When Ga2SiF6 (space group Fm-3m) is calculated with r2SCAN+rVV10, the volume is 14.2 Å³ per atom.

Experiment gives CdO (Fm-3m) an optical gap of 2.5 eV. We ran HSE06 hybrid DFT on rock-salt cadmium oxide and found that its theoretical band gap is 0.90 eV.

We ran r2SCAN meta-GGA on ScFeP (space group Pnma) and found that its largest atomic moment is 2.44 μB, its magnetisation is 0.54 T, its size of the spin polarisation at Fermi level is 69 % and its lead of parallel spins over the best other order is 48 meV per magnetic atom.

We ran DFT-LDA on NbWCN (space group Pmm2) and found that its depth of absorption at 30.4 nm by TDDFT is 6.7 nm, its depth of absorption at 58.4 nm by TDDFT is 5.2 nm, its reflectance at 30.4 nm by TDDFT is 4.33 % and its reflectance at 58.4 nm by TDDFT is 30.9 %.

When tetragonal CsAuI3 perovskite is calculated with r2SCAN+rVV10 with independent particles and HSE06's gap (remark: on HSE06's gap), the limiting solar efficiency of a film 30 nm thick is 17.5 % and the absorption coefficient at 589 nm is 27.00 per μm.

When NaCu2NbS4 (space group P-42m) is calculated with r2SCAN meta-GGA, the electronic permittivity is 4.81.

When Ra3Al2Si2 (space group Immm) is calculated with r2SCAN meta-GGA, the formation energy is -0.32 eV per atom.

We ran r2SCAN+rVV10 on CaGa2Te4 (space group P-42m) and found that its density is 4.53 g/cm³, its energy above competing phases is 160 meV/atom and its cohesive energy is 3.28 eV/atom.

We ran r2SCAN meta-GGA on ThNCl (space group P4/nmm) and found that its formation energy is -2.44 eV per atom.

We ran r2SCAN meta-GGA on chalcopyrite magnesium silicon nitride and found that its density-of-states mass of the electrons is 0.42 mₑ, its electron mass in the lightest direction is 0.39 mₑ, its electron mass in the heaviest direction is 0.45 mₑ, its electrons' distance to the next band at their edge is 0.85 eV, its density-of-states mass of the holes is 4.38 mₑ and its hole mass in the lightest direction is 1.54 mₑ.

When PdAu3 (space group I4/mmm) is calculated with r2SCAN meta-GGA, the density is 17.21 g/cm³, the energy above competing phases is -2 meV/atom, the cohesive energy is 3.68 eV/atom and the states at Fermi level is 0.30 per eV per atom.

We ran r2SCAN meta-GGA on Sc2Zr2OsPt3 (space group Pn-3m) and found that its formation energy is -0.99 eV per atom.

We ran phonons alone in r2SCAN, at 300 K on Li3Ca4IrN4 (space group Cmmm) and found that its mean free path of electrons at 300 K in r2SCAN is 74.0 nm.

We ran r2SCAN meta-GGA on LiSn2As2 (space group R-3m) and found that its phonon-limited resistivity at 300 K is 83.2 μΩ cm.

We ran r2SCAN+rVV10 on As2O2S (space group Pmn21) and found that its highest vibration at Γ, without the longitudinal shift is 777 cm⁻¹, its strongest Raman line between 120 and 400 cm⁻¹ is 374 cm⁻¹, its scattering efficiency of the strongest Raman line between 120 and 400 cm⁻¹ is 651.0 10⁻⁹ per cm and steradian, its scattering efficiency of all the Raman lines between 120 and 400 cm⁻¹, longitudinal ones aside is 1516.6 10⁻⁹ per cm and steradian and its share of the strongest Raman line between 120 and 400 cm⁻¹ in the spectrum's area is 28 %.

When AgAu2 (space group I4/mmm) is calculated with isotropic Eliashberg theory in PBEsol, the superconducting temperature by isotropic Eliashberg theory is 0.0 K.